Q: What does RPBE give for a (010) slab of orthorhombic TiNbO4 [#65] (6.8 Å thick) (remark: doubtful: it includes the strain energy of another functional's geometry)?
A: The γ_surf is 0.36 J m-2.

Q: What does PBEsol give for the (10-10) surface of wurtzite AlP [P63mc] (10.0 Å film)?
A: The γ_surf is 0.87 J m-2.

Task: estimate the WC result for the (001) surface of FeB-type TiSi [Pnma] (9.9 Å film) (remark: doubtful: it includes the strain energy of another functional's geometry).
Answer: γ_surf 2.75 J m-2

Q: What does LAK give for the (110) surface of PbSnTe2 [P4/mmm] (6.4 Å film) (remark: doubtful: it includes the strain energy of another functional's geometry)?
A: The γ_surf is 0.12 J m-2.